Simulation summary

Formula, Space group, Case, Method, Result
calcium rhodium arsenide (Ca₂Rh₃As), #166, under biaxial strain of +0.5% in the (0001) plane, HSE12s, density of electronic states g(E) within roughly 0.2 eV on either side of the Fermi level 0.391 states/eV per atom; strain-induced change in total energy 0.593 meV/atom; average in-plane stress (tensile positive) 1.012 GPa
Mg2AgZn2Hg, C2/m, +2.25% biaxial strain in the (001) plane, HISS, density of electronic states g(E) within roughly 0.2 eV on either side of the Fermi level 0.229 states/eV per atom; average in-plane stress (tensile positive) 3.181 GPa
Ba-Pt-Mg compound BaPt₄Mg, #216, -, DFT (PBEsol), density of electronic states g(E) within roughly 0.2 eV on either side of the Fermi level 0.807 states/eV per atom; polycrystalline shear modulus in the Voigt-Reuss-Hill approximation 43.66 GPa; E_VRH 118.9 GPa; elastic stiffness coefficient c11 197.8 GPa; elastic stiffness coefficient c12 116.7 GPa; elastic stiffness coefficient c44 45.87 GPa
Zr-Cu-Al compound Zr₂CuAl, #139, -, DFT (r2SCAN), density of electronic states g(E) within roughly 0.2 eV on either side of the Fermi level 0.639 states/eV per atom; average electron speed at the Fermi level 3.615 10⁵ m/s; ħω_p (directional average) 3.663 eV; ω_p (basal plane) 3.619 eV; unscreened plasma frequency along c 3.750 eV; direction-averaged ρλ 16.23 10⁻¹⁶ Ω m²
Hf-Ir-Co-Al compound HfIrCoAl, #216, -, r²SCAN-L, density of electronic states g(E) within roughly 0.2 eV on either side of the Fermi level 0.271 states/eV per atom; average electron speed at the Fermi level 4.851 10⁵ m/s; spin polarization near the Fermi level 99.84 %; largest single-site spin moment (m_max) 1.115 μ_B
vanadium palladium sulfide (VPdS₂), #187, -, LDA+SOC, density of electronic states g(E) within roughly 0.2 eV on either side of the Fermi level 0.511 states/eV per atom; average electron speed at the Fermi level 3.305 10⁵ m/s
tantalum titanium carbide (Ta₂TiC₃), #71, -, rev-vdW-DF2, density of electronic states g(E) within roughly 0.2 eV on either side of the Fermi level 0.309 states/eV per atom
Hf-Pd-Cu compound HfPdCu, #107, -, WC, density of electronic states g(E) within roughly 0.2 eV on either side of the Fermi level 0.402 states/eV per atom; average electron speed at the Fermi level 4.923 10⁵ m/s
sodium indium silicide (NaInSi), #129, -, DFT-LDA, density of electronic states g(E) within roughly 0.2 eV on either side of the Fermi level 0.158 states/eV per atom
Ba2CuAu, P63/mmc, +1.5% uniaxial strain along [1-100], DFT (r2SCAN), density of electronic states g(E) within roughly 0.2 eV on either side of the Fermi level 0.649 states/eV per atom; strain-induced change in total energy 0.946 meV/atom; uniaxial stress σ (positive in tension) 0.533 GPa
VGe2W3, P4/mmm, -, DFT (r2SCAN), density of electronic states g(E) within roughly 0.2 eV on either side of the Fermi level 0.573 states/eV per atom
W-Cu-Ni compound W₂CuNi, #123, -, revTPSS, density of electronic states g(E) within roughly 0.2 eV on either side of the Fermi level 0.915 states/eV per atom; average electron speed at the Fermi level 3.674 10⁵ m/s
Cd-Y-Ag compound CdY₂Ag, #123, under biaxial strain of +2.4% in the (001) plane, DFT (PBEsol), density of electronic states g(E) within roughly 0.2 eV on either side of the Fermi level 0.939 states/eV per atom; average electron speed at the Fermi level 3.073 10⁵ m/s; average in-plane stress (tensile positive) 2.025 GPa
lanthanum nitride (LaN₂), #139, -, DFT (PBEsol), density of electronic states g(E) within roughly 0.2 eV on either side of the Fermi level 0.645 states/eV per atom; average electron speed at the Fermi level 4.672 10⁵ m/s; ħω_p (directional average) 5.755 eV; ω_p (basal plane) 4.962 eV; unscreened plasma frequency along c 7.078 eV; direction-averaged ρλ 8.556 10⁻¹⁶ Ω m²
CaPtAsN, P4/nmm, -, DFT-LDA, density of electronic states g(E) within roughly 0.2 eV on either side of the Fermi level 0.413 states/eV per atom
Mn-Cu-Ga compound MnCuGa, #194, -, hybrid DFT (HSE06), density of electronic states g(E) within roughly 0.2 eV on either side of the Fermi level 0.296 states/eV per atom; spin polarization near the Fermi level -20.10 %; largest single-site spin moment (m_max) 4.305 μ_B